Computed values

Crystal, Space group, Theory, Remark, Result
tetragonal CoSn2(101) covered by fcc Co(110), -, r²SCAN+rVV10, -, W_sep 3.02 J m-2; shortest nearest-neighbor distance across the interface 2.32 Å; contact potential difference 0.122 eV
Cmcm V2B3(010) on Pmc21 AlGaN2(010) [wurtzite (10-10)], -, r²SCAN+rVV10, -, shortest nearest-neighbor distance across the interface 1.99 Å; interfacial dipole energy -0.470 eV
rhombohedral NiCl2(0001) covered by orthorhombic P(010), -, r²SCAN+rVV10, -, W_sep 0.259 J m-2; shortest nearest-neighbor distance across the interface 3.50 Å; interfacial dipole energy -0.359 eV
trigonal CaMg2As2(10-11) covered by orthorhombic K2PtS2(011), -, r²SCAN+rVV10, -, W_sep 0.440 J m-2; shortest nearest-neighbor distance across the interface 2.60 Å; interfacial dipole energy -1.11 eV
tetragonal Bi2O2Se(101) covered by wurtz-stannite Cu2MgSiS4(010), -, r²SCAN+rVV10, -, W_sep 0.412 J m-2; shortest nearest-neighbor distance across the interface 2.10 Å; interfacial dipole energy 0.673 eV
cubic SiC2N4(110) covered by orthorhombic Pb3O4(100), -, r²SCAN+rVV10, -, shortest nearest-neighbor distance across the interface 1.62 Å; interfacial dipole energy 0.217 eV
"hexagonal LaSeF(10-12)/tetragonal BaTiO3(110) stack, lattice match 2", -, r²SCAN+rVV10 with HSE06 band edges, -, valence band offset of LaSeF with respect to BaTiO3 1.93 eV; conduction band offset of LaSeF with respect to BaTiO3 1.09 eV
Zr on Cd2SeTe(110), -, r²SCAN with HSE06 band edges, this method failed a lab check: a barrier's change between two contacts on one III–V crystal; this method failed a lab check: a barrier's change between two nitrides or other such compounds on Si or Ge, barrier height ΦBn -0.284 eV; barrier height ΦBp 1.38 eV
"cubic ScN(100) covered by SiC(110) (F-43m), lattice match 2", -, r²SCAN+rVV10, -, W_sep 2.39 J m-2; shortest nearest-neighbor distance across the interface 1.88 Å; interfacial dipole energy 2.59 eV
Nb3Ir/a-ZrO2 stack, -, r²SCAN, a learned potential made the glass, vacuum WF of the gate electrode with the dielectric removed 3.89 eV; work of adhesion Wad for rigid separation 3.23 J m-2
Fe13Ge3, Pm-3m, r²SCAN, -, bulk modulus B0 148 GPa
"C49-TiSi2 in contact with Si(100), with interfacial Ge", -, r²SCAN, -, γ_int 1.58 J m-2
trigonal La2O3(0001)/cubic InSb(100) stack, -, r²SCAN+rVV10 with HSE06 band edges, -, valence band offset of La2O3 with respect to InSb -3.12 eV; conduction band offset of La2O3 with respect to InSb 2.07 eV
orthorhombic AlGaN2(010) [wurtzite (10-10)] covered by orthorhombic CaH2(001), -, r²SCAN+rVV10, -, W_sep 1.61 J m-2; shortest nearest-neighbor distance across the interface 1.63 Å; interfacial dipole energy -1.90 eV
"orthorhombic Sb2S3(101) covered by trigonal Nd2O2Se(01-11), lattice match 2", -, r²SCAN+rVV10, -, W_sep 0.477 J m-2; shortest nearest-neighbor distance across the interface 2.06 Å; interfacial dipole energy -0.564 eV
hexagonal MoS2(0001) covered by L12 VRh3(111), -, r²SCAN+rVV10, -, shortest nearest-neighbor distance across the interface 2.31 Å; interfacial dipole energy 0.175 eV
GaN/Al0.125Ga0.875N on ZnO(0001), -, HSE06+SOC, -, conduction band offset of Al0.125Ga0.875N with respect to GaN 0.147 eV; theoretical Eg(GaN) 3.04 eV; theoretical Eg(Al0.125Ga0.875N) 3.25 eV
trigonal Ta2C(01-11)/monoclinic LaNbO4(010) contact, -, r²SCAN+rVV10 with HSE06 band edges, this method failed a lab check: a barrier's change between two metals on one substrate, barrier height ΦBn 0.789 eV; barrier height ΦBp 4.47 eV
chalcopyrite CuAlTe2(001)/rhombohedral NiBr2(0001) stack, -, r²SCAN+rVV10 with HSE06 band edges, -, valence band offset of CuAlTe2 with respect to NiBr2 1.22 eV; conduction band offset of CuAlTe2 with respect to NiBr2 0.0498 eV
Ag3Pt/a-HfO2 stack, -, r²SCAN, a learned potential made the glass, vacuum WF of the gate electrode with the dielectric removed 4.32 eV; work of adhesion Wad for rigid separation 0.779 J m-2
Ru3Zr on amorphous SiO2, -, r²SCAN with HSE06 band edges, a learned potential made the glass; doubtful, barrier height ΦBp 5.13 eV
cubic In2O3(100) covered by fcc Pd(100), -, r²SCAN+rVV10, -, shortest nearest-neighbor distance across the interface 1.99 Å
In0.1875Al0.8125As0.0625P0.9375/In0.5625Al0.375Ga0.0625P heterojunction on a (001) AlAs substrate, -, HSE06+SOC, -, conduction band offset of In0.5625Al0.375Ga0.0625P with respect to In0.1875Al0.8125As0.0625P0.9375 0.383 eV; valence band offset of In0.1875Al0.8125As0.0625P0.9375 with respect to In0.5625Al0.375Ga0.0625P -0.117 eV; theoretical Eg(In0.1875Al0.8125As0.0625P0.9375) 1.96 eV; theoretical Eg(In0.5625Al0.375Ga0.0625P) 2.22 eV
tetragonal MgF2(110) covered by tetragonal ZnSnAs2(101), -, r²SCAN+rVV10, -, W_sep 0.334 J m-2; shortest nearest-neighbor distance across the interface 2.21 Å; interfacial dipole energy -0.0370 eV
triclinic In4Sn3O12(001)/rhombohedral Al2O3(0001) stack, -, r²SCAN+rVV10 with HSE06 band edges, -, valence band offset of In4Sn3O12 with respect to Al2O3 -0.177 eV; conduction band offset of In4Sn3O12 with respect to Al2O3 -5.59 eV
Pm-3m BaSnO3(100) on F-43m Li2AgSb(100), -, r²SCAN+rVV10 with HSE06 band edges, -, valence band offset of BaSnO3 with respect to Li2AgSb -3.57 eV; conduction band offset of BaSnO3 with respect to Li2AgSb -1.66 eV
tetragonal CuAlSe2(110)/tetragonal SnO(001) stack, -, r²SCAN+rVV10 with HSE06 band edges, -, valence band offset of CuAlSe2 with respect to SnO -0.622 eV; conduction band offset of CuAlSe2 with respect to SnO 1.45 eV
C2GaHf4, Cmcm, r²SCAN, -, shear elastic modulus 117 GPa; elastic modulus 287 GPa
c-BN(100)/orthorhombic ScAlN2(010) [wurtzite (10-10)] stack, -, r²SCAN+rVV10 with HSE06 band edges, -, valence band offset of BN with respect to ScAlN2 1.47 eV; conduction band offset of BN with respect to ScAlN2 3.05 eV
cubic AlP(100) covered by rock-salt TbN(100), -, r²SCAN+rVV10, -, W_sep 1.65 J m-2; shortest nearest-neighbor distance across the interface 1.87 Å; interfacial dipole energy -2.26 eV
Amm2 BaTiO3(100) on P-6m2 InSe(0001), -, r²SCAN+rVV10, -, W_sep 0.338 J m-2; shortest nearest-neighbor distance across the interface 2.99 Å; interfacial dipole energy 0.128 eV
PbI2 on CdI2, -, HSE06 with r²SCAN's spin-orbit shift, -, theoretical Eg(CdI2) 3.12 eV; theoretical Eg(PbI2) 2.54 eV